{"formula": "tetragonal MgCu2SiTe4", "sg": "I-42m", "xc": "r2SCAN+rVV10", "theoretical lowest direct bandgap including spin-orbit interaction [eV]": 0.95}
{"formula": "Bi2S3", "sg": "R-3m", "experimental value": "Bi2S3 (Pnma): smallest direct gap = 1.7 eV (electrodeposited film)", "xc": "r2SCAN+rVV10", "theoretical lowest direct bandgap including spin-orbit interaction [eV]": 0.37}
{"formula": "alpha-platinum(IV) oxide", "sg": "P-3m1", "xc": "r2SCAN+rVV10", "theoretical lowest direct bandgap including spin-orbit interaction [eV]": 2.29}
{"formula": "double perovskite La2LiSbO6", "xc": "DFT (r2SCAN)", "theoretical lowest direct bandgap including spin-orbit interaction [eV]": 5.19}
{"formula": "Ba3Sb2O6", "sg": "P-1", "xc": "DFT (r2SCAN)", "theoretical lowest direct bandgap including spin-orbit interaction [eV]": 3.22}
{"formula": "MgHgO2", "sg": "C2/c", "xc": "DFT (r2SCAN)", "theoretical lowest direct bandgap including spin-orbit interaction [eV]": 2.82}
{"formula": "monoclinic Tl2CrO4 (thallous chromate)", "sg": "C2/m", "xc": "DFT (r2SCAN)", "theoretical lowest direct bandgap including spin-orbit interaction [eV]": 2.37}
{"formula": "tetragonal PtSe", "sg": "P42/mmc", "xc": "DFT (r2SCAN)", "theoretical lowest direct bandgap including spin-orbit interaction [eV]": 0.29}